First-principles data

Calculations on Hg2Zn3S5 (space group Imm2) with Stillinger-Weber (force field) yield a VRH shear modulus G of 23.65 GPa, a VRH Young's modulus of 64.32 GPa, a VRH Poisson's ratio of 0.360, a polycrystalline longitudinal sound velocity of 4.334 km/s, a S-wave velocity of the polycrystalline material of 2.027 km/s and a Debye temperature from elastic wave velocities of 243.0 K. Calculations on BaYAgIn (space group Imm2, no. 44) with r²SCAN yield a mean density of states in a window of roughly ±0.4 eV centred on EF of 0.653 states/eV per atom. Calculations on a 2D form of TiSn2Pt2Se10 (space group C2/m, no. 12) (2-layer stack) with HISS yield an EA of 5.3 eV. Calculations on Zn substituting for Cu (site 5 of 5) in Sc5Cu5O13 (space group P1) (1 in 10) with r²SCAN yield a cell parameter a of 5.747 Å, a b of 5.970 Å, a unit cell dimension c of 8.714 Å, a doped-site bond distance d_avg, averaged over the 3 nearest neighbours of 1.883 Å and a change in average atomic volume of 0.470 %. Calculations on a (11-20)-oriented surface of Ba3SnN (space group P63/mmc, no. 194) (15.1-Å-thick slab) with r2SCAN+SOC yield a mean density of states in a window of roughly ±0.2 eV centred on EF of 0.819 states/eV per atom. Calculations on a (11-20)-oriented surface of MgCd3STe3 (space group R3m, no. 160) (11.2-Å-thick slab) with HISS yield an EA of 3.7 eV. With GGA-PBEsol, we obtain for a (001)-oriented surface of CoPdNi (space group C2/m, no. 12) (10.1-Å-thick slab) a mean density of states in a window of roughly ±0.2 eV centred on EF of 1.054 states/eV per atom, a degree of spin polarisation around EF of -73.30 % and a maximum site-projected spin moment of 1.981 μB. With GGA-PBEsol, we obtain for a neutral vacant cobalt site (Va_Co) in Co2AlGe2 (space group P-3m1, no. 164) (30-atom simulation cell) a mean outward relaxation of the nearest neighbours around the defect of -0.015 Å and a largest displacement magnitude among host-lattice atoms of 0.108 Å. Calculations on Rh5PtNi2 (space group Cm) with GGA-PBEsol yield an E_f of 0.0 eV per atom. With GGA-PBEsol, we obtain for Ga5P2Sb3 (space group R3m, no. 160) a stiffness matrix element C44 of 32.09 GPa, a VRH Poisson's ratio of 0.249, an empirically estimated Vickers hardness of 5.505 GPa, a polycrystalline longitudinal sound velocity of 4.609 km/s, a S-wave velocity of the polycrystalline material of 2.663 km/s and a Debye temperature from elastic wave velocities of 300.8 K. With LDA, we obtain for a (010)-oriented surface of Mg2Ga2Al3 (space group C2/m, no. 12) (10.1-Å-thick slab) a work function φ of 4.4 eV. Calculations on a (110)-oriented surface of TaMn (space group Pm-3m, no. 221) (8.6-Å-thick slab) with HSE (remark: doubtful: it includes the strain energy of another functional's geometry) yield an E_surf of 2.4 J/m2. With sX-LDA, we obtain for a (11-20)-oriented surface of WTiSiC3 (space group P3m1, no. 156) (9.5-Å-thick slab) (remark: doubtful: this k-mesh is coarse for a metal) a work function φ of 4.3 eV. With r²SCAN, we obtain for a (010)-oriented surface of CoPdNi3 (space group Cm, no. 8) (7.6-Å-thick slab) an E_surf of 2.1 J/m2. With GGA-PBEsol, we obtain for a (110)-oriented surface of CoPd2Al3 (space group P4/mmm, no. 123) (4.1-Å-thick slab) a mean nearest-neighbour (NN) spacing of 2.517 Å, a film thickness measured between the outermost atomic centers of 2.087 Å and a shortest interatomic contact of 2.437 Å. Calculations on a (11-20)-oriented surface of Sc2GeTe (space group R3m, no. 160) (9.9-Å-thick slab) with PET-OMAD-S (machine-learned potential) yield an E_surf of 1.2 J/m2. Calculations on a neutral vacant selenium site (Va_Se) (site 3 of 5) in Hf4ZrSe5Te5 (space group P3m1, no. 156) (45-atom cell, μi = μi(pure element)) with optB86b-vdW (remark: doubtful: it includes the strain energy of another functional's geometry) yield a formation enthalpy of 3.3 eV. Calculations on Br substituting for Se (8-fold site) in Pd3Se2 (space group Cmcm) (1 in 12) with rev-vdW-DF2 yield a mean density of states in a window of roughly ±0.4 eV centred on EF of 0.617 states/eV per atom. Calculations on VNi12Sb3 (space group P4/mmm, no. 123) with MACE-MPA-0 (machine-learned potential) yield a stiffness matrix element C44 of 77.52 GPa and a VRH Poisson's ratio of 0.313. With PET-OMAD-S (machine-learned potential), we obtain for Ti7Sn4 (space group R-3m, no. 166) an E_f of -0.4 eV per atom. Calculations on a neutral cobalt antisite on the chromium site (Co_Cr) in Cr3Co (space group Pm-3n, no. 223) (32-site supercell, μ_Cr at the Cr-rich limit) with SOGGA11 (remark: doubtful: it includes the strain energy of another functional's geometry) yield a formation enthalpy of -0.3 eV. With r²SCAN, we obtain for a (100)-oriented surface of Ag2Ga2SSe3 (space group C2, no. 5) (5.4-Å-thick slab) an EA of 4.4 eV. With GGA-PBEsol, we obtain for tellurium-site bromine (Br_Te) (site 2 of 2) in Pd13Te3 (space group Fd-3m, no. 227) (1/6 substitution) a substitution energy E_sub of 1.7 eV. With rev-vdW-DF2, we obtain for a slab cut parallel to the (001) plane of ScIrAl2 (around 14 Å in thickness, indices relative to the ordered structure's axes) a work function φ of 4.2 eV. Calculations on a (100)-oriented surface of Pr2CuO4 (praseodymium cuprate) (space group I4/mmm, no. 139) (5.9-Å-thick slab) with GGA-PBEsol yield a work function φ of 3.0 eV. Calculations on antimony-site arsenic (As_Sb) (site 8 of 8) in InGa7Sb8 (space group Cm, no. 8) (1/24 substitution) with vdW-DF yield a calculated energy gap between occupied and unoccupied states of 0.000 eV. Calculations on SrYF5 (space group C2/m, no. 12) with r²SCAN yield a mean atomic volume of 20 Å³ per atom. With PET-OMat-S (machine-learned potential), we obtain for Te substituting for Si (site 2 of 3) in HP2-SiS2 (space group P21/c) (1 in 12) a substitution energy E_sub of 2.8 eV. Calculations on a (110)-oriented surface of Pd4In3Al (space group P4/mmm, no. 123) (6.6-Å-thick slab) with HSE (remark: doubtful: it includes the strain energy of another functional's geometry) yield an E_surf of 1.0 J/m2. Calculations on nitrogen-site sulfur (S_N) in TaN (tantalum nitride) (space group I41md, no. 109) (1/18 substitution) with r²SCAN (remark: doubtful: the k-points may have missed a band edge, or a crossing of bands) yield a calculated largest gap near EF of 0.520 eV and a calculated energy gap between occupied and unoccupied states of 0.000 eV. In the lab, undoped TaN (ε, hexagonal B35) shows a band gap of 0 eV (a metal, no gap). With HISS, we obtain for the (010) surface of Cd3ZnS3Se (space group Cm) (10.2 Å film) a calculated Eg^dir of 3.130 eV. Calculations on the (001) surface of RbAu2PSe4 (space group I222) (13.1 Å film) with r2SCAN+D3(BJ)-ATM yield an EA of 3.6 eV.